First-principles data

crystal & symmetry & system & method & volume [Å³ per atom] \\
\hline
Ag2SrSe2 & P-3m1 & - & DFT (PBEsol) & 23.7 \\
Al5NiRu4 & P4/mmm & - & r2SCAN meta-GGA & 13.0 \\
IrNi3La4 & Pm & - & PET-OMat-S (machine-learned potential) & 27.5 \\
ordered NaMg0.5Hg0.5F3 & R3 & under uniaxial strain of -0.5% in the [1-100] direction & PET-MAD-S 1.6 (machine-learned potential) & 13.3 \\